* BaCu2S2 (I4_1/amd, #141), biaxial ε∥ = -2%, (001) plane: PET-OMAD-S (machine-learned potential) E_strain 4.286 meV/atom, average in-plane stress (tensile positive) -1.512 GPa
* AlNbO4 (P2/c), +2% biaxial strain in the (100) plane, other dimensions held: GGA-PBEsol E_strain 11.50 meV/atom, average in-plane stress (tensile positive) 8.867 GPa